Sn4 cluster on H-terminated Si(111) (one H per top Si atom) was studied in r2SCAN+rVV10 (remark: this method missed its lab check; reactions weren't searched for, so a lower one may exist), where its energy of a surface-bond-breaking form relative to the ground-state intact form equals -0.16 eV.